Formula	Case	Theory	Electron affinity [eV]
Bi1 Sb1 Te3	2D sheet, two layers, turned 180°, Te over Te	LDA	4.62
ZrS2	sheet	HSEsol	5.13